Simulation summary

Compound, Symmetry, Method, Result
Mg6AgGa2, C2/m, DFT (r2SCAN), elastic constant C46 -10.9 GPa
RbCuMnBr₆, "C2, no. 5", r2SCAN+U+rVV10, net magnetization 0.6 μB per atom
Cu₃GeSe₂S₂, "C2, no. 5", DFT (r2SCAN), unscreened Drude plasma energy 2.92 eV; lowest plasmon frequency 1.26 eV; extent of the optically clear region above the plasmon energy 0.00 eV; total solar absorptance of an opaque surface 69 %; luminous transmittance T_lum for a 10 nm thin film 62 %; width of the hyperbolic frequency range 0.00 eV
Y2TiIr2, C2/c, DFT (r2SCAN), partial DOS of Y 4d states at EF per eV and Y atom 0.78; partial DOS of Ti 3d states at EF per eV and Ti atom 1.59; partial DOS of Ir 5d states at EF per eV and Ir atom 0.25
Y₂OSeF₂, "P6₃/m, no. 176", DFT (r2SCAN), calculated E_gap 3.4 eV
Tl₃PuCl₆, "P2₁/c, no. 14", r2SCAN+U, volume 33 Å³ per atom
Rb2LiVCl6, C2/m, r2SCAN+U shifted to the HSE06 gap, long-wavelength limit of the optical refractive index n∞ 1.73; optical permittivity ε_opt 2.98; index of refraction at 589 nm 1.76; static electronic birefringence 0.012; birefringence Δn at 589 nm 0.015; V-number 27
Li3Y2BiSe6, C2/m, DFT (r2SCAN), volume 24 Å³ per atom
PdPtCu₂, "Cmmm, no. 65", DFT (r2SCAN), CIELAB lightness L* 82; color coordinate a* 4; b* value 4; C*ab 6
VNi₆Ga, "P4/mmm, no. 123", DFT (r2SCAN), E_form -0.3 eV atom⁻¹
LaCoPO, P4/nmm, DFT (r2SCAN), density of states at the Fermi level 0.22 per eV per atom
HgPu(PO₄)₂, "C2/m, no. 12", DFT (r2SCAN), electron effective mass at 2° from the a axis 4.1 mₑ; conduction-band effective mass along b 7.0 mₑ